Computed values

the RPA on formation and cohesion (on r2SCAN's orbitals) run on Ba2SiTe4 in P21/m, #11 finished: formation energy by the RPA = -1.27 eV per atom, cohesive energy by the RPA = 3.69 eV per atom
the RPA on formation and cohesion (on r2SCAN's orbitals) run on RbCu4Se3 in P4/mmm finished: formation energy by the RPA = -0.49 eV per atom
the RPA on formation and cohesion (on r2SCAN's orbitals) run on Fe9Co7 in Pm-3m (remark: from ferromagnetic hcp Co) finished: formation energy by the RPA = -0.105 eV per atom
the RPA on formation and cohesion (on r2SCAN's orbitals) run on sodium hexafluorostannate in P42/mnm, #136 (remark: from white Sn) finished: formation energy by the RPA = -2.90 eV per atom
the RPA on formation and cohesion (on r2SCAN's orbitals) run on CsRu2As2 in I4/mmm (remark: from grey As) finished: formation energy by the RPA = -0.42 eV per atom
the RPA on formation and cohesion (on r2SCAN's orbitals) run on YCuAl in P-62m, #189 finished: formation energy by the RPA = -0.52 eV per atom, cohesive energy by the RPA = 4.11 eV per atom
the RPA on formation and cohesion (on r2SCAN's orbitals) run on Hf2NiP in P21/m, #11 finished: formation energy by the RPA = -0.95 eV per atom, cohesive energy by the RPA = 6.02 eV per atom
the RPA on formation and cohesion (on r2SCAN's orbitals) run on TiNb3Al2C2 in P3m1, #156 (remark: from hcp Ti) finished: formation energy by the RPA = -0.65 eV per atom
the RPA on formation and cohesion (on r2SCAN's orbitals) run on Zr2TaTe6 in C2/m, #12 (remark: from hcp Zr) finished: formation energy by the RPA = -0.77 eV per atom
the RPA on formation and cohesion (on r2SCAN's orbitals) run on C4H4N8 in P21/c, #14 finished: formation energy by the RPA = 0.43 eV per atom, cohesive energy by the RPA = 4.31 eV per atom
the RPA on formation and cohesion (on r2SCAN's orbitals) run on Co3Si in P63/mmc, #194 (remark: from ferromagnetic hcp Co) finished: formation energy by the RPA = -0.14 eV per atom
the RPA on formation and cohesion (on r2SCAN's orbitals) run on LaAgO2 in R-3m finished: formation energy by the RPA = -2.29 eV per atom
the RPA on formation and cohesion (on r2SCAN's orbitals) run on ScMo2O6 in P42/mnm finished: formation energy by the RPA = -2.39 eV per atom, cohesive energy by the RPA = 5.88 eV per atom
the RPA on formation and cohesion (on r2SCAN's orbitals) run on KBiO2 in C2/c finished: formation energy by the RPA = -1.52 eV per atom
the RPA on formation and cohesion (on r2SCAN's orbitals) run on Sr2LaIrO6 in R-3, #148 finished: formation energy by the RPA = -2.41 eV per atom
the RPA on formation and cohesion (on r2SCAN's orbitals) run on ZrVSi in P4/nmm (remark: from hcp Zr) finished: formation energy by the RPA = -0.77 eV per atom